1. (32-51) twin interface in Ru (hcp): RPBE (remark: not checked against measurements) work of separation of the interface 4.36 J/m2
2. β-Ga2O3 twin boundary with twin plane (001): GGA-PBEsol (remark: not checked against measurements; the cut leaves faces that lie above the crystal's plain ones) work of separation of the interface 2.48 J/m2
3. Σ11 (441)/(-2-25)[1-10] asymmetric tilt grain boundary in CsCl-type RhAl: r²SCAN (remark: not checked against measurements) work of separation of the interface 2.95 J/m2
4. Σ9 (221)[1-10] symmetric tilt grain boundary in bcc W: r²SCAN (remark: not checked against measurements) work of separation of the interface 4.91 J/m2
5. Σ7 (111) twist grain boundary in fluorite NiSi2: GGA-PBEsol (remark: not checked against measurements) work of separation of the interface 1.64 J/m2
6. Σ3 [1-10]((11 11 -1)/(115)) asymmetric tilt GB of fcc Ir: r²SCAN (remark: not checked against measurements) work of separation of the interface 5.38 J/m2
7. the Σ37 (610)[001] symmetric tilt grain boundary in CsCl-type NiAl: GGA-PBEsol (remark: not checked against measurements) work of separation of the interface 3.95 J/m2
8. the (107)[010] symmetric tilt grain boundary in C11b WSi2: GGA-PBEsol (remark: not checked against measurements) work of separation of the interface 3.44 J/m2